[r2SCAN] Mg3V5B12 [P-6m2]: lowest Drude plasma frequency in any crystal direction = 2.67 eV, free-carrier plasma frequency along the direction where it is highest = 5.12 eV, √⟨v_F²⟩ = 4.49 10⁵ m/s, electron mean free path–resistivity product λρ_0 = 12.0 10⁻¹⁶ Ω m², (ρλ)_min (best transport axis) = 9.0 10⁻¹⁶ Ω m², ρ_0λ along the worst transport axis = 38.7 10⁻¹⁶ Ω m²